Computed values

* hR6-calcium disilicide, Al-on-Si substitution (site 1 of 2), 25% Al doping: DFT (PBEsol) lattice parameter along the a axis 3.992 Å, cell length c 29.41 Å, avg. dopant–NN distance (3 neighbors) 2.362 Å, relative variation of the volume per atom 5.732 %